## Sc2O2Se (space group P63/mmc)
DFT-HSE06 results
electronic part of the relative permittivity (εel): 5.91
refraction index: 2.43
n_max − n_min: 0.000
normal-incidence reflectance below the band gap: 0.174
electronic polarizability volume: 10.6 Å³ per formula unit

## CoFeF5 (space group Immm)
DFT-HSE06 results
electronic part of the relative permittivity (εel): 2.47
refraction index: 1.57
n_max − n_min: 0.054
normal-incidence reflectance below the band gap: 0.049
electronic polarizability volume: 7.16 Å³ per formula unit

## La2HfO5 (space group Cmcm)
DFT-r2SCAN results
electronic part of the relative permittivity (εel): 3.79
ionic permittivity: 11.5
refraction index: 1.95
n_max − n_min: 0.042
normal-incidence reflectance below the band gap: 0.103
electronic polarizability volume: 16.2 Å³ per formula unit

## Sr2MgBi2 (space group Cmc2_1)
r2SCAN and r2SCAN+rVV10 results
electronic part of the relative permittivity (εel): 9.94
ionic permittivity: 5.95
refraction index: 3.15
n_max − n_min: 0.043
normal-incidence reflectance below the band gap: 0.269
electronic polarizability volume: 31.5 Å³ per formula unit